{"compound": "BP–MoSSe bilayer in AbA Ca stacking, with BP on the Se face of MoSSe (S-Mo-Se from the bottom)", "system": "sites lettered from the bottom, anions in capitals, strained to a common lattice", "method": "DFT (LDA)", "remark": "not checked against measurements", "ΔE w.r.t. AbA Bc stacking [meV per unit cell]": 51.72, "van der Waals gap (distance between facing atomic planes) [angstrom]": 3.624, "ΔV (top vacuum − bottom vacuum) [mV]": 884.5, "layer-breathing mode (LBM) frequency for rigid layers [cm-1]": 46.3}